r2SCAN+rVV10 predicts that a surface O atom (bonded to Si, and to Zr of the adsorbate; 0.4 Å below the adsorbate-free surface's top heavy atom) beside reacted Zr(OiPr)4 (turned into C12H29O4Zr (with H from the slab, on O)) on α-cristobalite SiO2(101) with 4.9 single silanols per nm² (coverage 0.61 per nm²) (remark: other products may be lower) has a bonded O–Si distance of 1.58 Å and a substrate–adsorbate bond distance d(O–Zr) of 2.11 Å.
PBEsol at r2SCAN's lattice gives Ga on Si's site next to interstitial O in zinc-blende SiGe (space group F-43m) (an ordered alloy, charge -1, Cs symmetry) a bond length r(O–Si) at the defect centre (64-site cell, one-point Brillouin-zone sampling) of 1.626 Å.